r2SCAN on HSE06 geometries gives the Sn–H complex (Sn_Si–H_i) in diamond cubic Si (charge 0, spin 1/2, about C3v symmetry, nucleus: Si with 4 Si at 2.34 to 2.37 Å and 1 H at 2.49 Å, 5.85 Å from the atom with the most spin, mean of 3 alike) (remark: this charge is never the stable one; sensitive to the k-mesh; the isotropic part lacks core polarization) an isotropic hyperfine interaction with the ²⁹Si nucleus of -5.10 MHz and a ²⁹Si anisotropic hyperfine parameter b (with A∥ = a + 2b) of -3.35 MHz.
HSE06 hybrid DFT gives a carbon divacancy (VC–VC) in 4H-SiC (4H polytype, charge +1, spin 1/2, on the hexagonal site of C and the quasi-cubic site of C, about Cs symmetry, nucleus: Si with 4 C at 1.88 to 1.92 Å, 3.09 Å from the atom with the most spin, mean of 2 alike) (remark: the isotropic part lacks core polarization) an isotropic hyperfine interaction with the ²⁹Si nucleus of -7.68 MHz and a ²⁹Si anisotropic hyperfine parameter b (with A∥ = a + 2b) of -0.99 MHz.